Calculated properties

mTASK gives SrCaNI [P-3m1] (remark: doubtful) a hole mass (harmonic mean over directions) of 5.529 m_e.

r²SCAN gives SnCa4GeP4 [Cm, No. 8] a hole mass (harmonic mean over directions) of 0.319 m_e and a highest zone-centre vibration of the computed cell of 324.2 cm⁻¹.

r²SCAN predicts that NaKTeBr2Cl4 [C2, No. 5] (remark: doubtful) has a hole mass (harmonic mean over directions) of 2.786 m_e.

WC predicts that SnTi2O6 [P-31m, No. 162] has a hole mass (harmonic mean over directions) of 1.234 m_e.

r2SCAN+rVV10 gives Pb3Cl3IBr2 [R3] a hole mass (harmonic mean over directions) of 0.957 m_e, a highest zone-centre vibration of the computed cell of 162.1 cm⁻¹ and an energy of mixing from PbClI and PbClBr in the P3m1 structure of 2.449 meV/atom.

r²SCAN gives Mg3ZnSe4 [P-43m] a hole mass (harmonic mean over directions) of 0.488 m_e.

LDA gives rubidium lead iodide [I4/mcm, No. 140] a hole mass (harmonic mean over directions) of 0.226 m_e.

optB86b-vdW predicts that Ga2SSe2 [I41md] has a hole mass (harmonic mean over directions) of 0.411 m_e.

mBJ gives HgPbSrO2ICl [Cm, No. 8] (remark: doubtful) a hole mass (harmonic mean over directions) of 1.173 m_e.

r²SCAN predicts that Lu2BiPO6 [R3m] (remark: doubtful) has a hole mass (harmonic mean over directions) of 5.917 m_e.

PBEsol+U predicts that Na6S2Se [I4/mmm, No. 139] (remark: doubtful) has a hole mass (harmonic mean over directions) of 0.948 m_e.

GGA-PBEsol gives GaKH2 [Cmcm, No. 63] (remark: doubtful) a hole mass (harmonic mean over directions) of 0.292 m_e.